formula; system; functional; remark; result
amorphous carbon-doped silicon oxide (SiCOH) with a methyl/Si molar ratio of two thirds (represented by Si27C18O45H54); reaction Si-O + H2O → Si-OH + H-O of one molecule with one Si-O bond, one bond chosen as representative, 1.61 Å long, coordination 4 O at the attacked Si and 2 Si at the leaving O, angle at that O 145°; r2SCAN on r2SCAN+rVV10 geometries; "barely checked against measurements; the glass is a bond-switching model; probably about 0.2 eV too low, to judge by coupled cluster on molecules"; "energy of the transition state with respect to the separated reactants (free molecule and glass) 1.50 eV; activation energy Ea from the lowest-energy pre-reaction state at the bond 1.84 eV"
amorphous Si3N4, surface groups: 4.3 NH2/nm² + 4.3 NH/nm²; "reaction N-H* + Hf(NO3)4 → N-Hf(NO3)3* + HNO3 at a full inhibitor layer of acetic acid (bound by AcOH + NH2* → C2H3O2* + NH3; 4.3 per nm²), lateral cell area: 1.16 nm²"; r2SCAN+rVV10; "not checked against measurements; from a constrained structure, not a true saddle; its edge-sharing tetrahedra may be unusually reactive; one patch of a glass that a learned potential made; the slab has a lower form"; "ETS relative to the separated reactants 0.35 eV; activation energy from the adsorbed state 1.70 eV; change in transition-state energy on inhibition, inhibited minus uninhibited, most favourable site on each surface 1.13 eV"